* ZrInN2 (P4/mmm): DFT-LDA (remark: doubtful: it includes the strain energy of another functional's geometry) ΔE_mix vs. Fm-3m ZrN and Fm-3m InN 192.6 meV atom⁻¹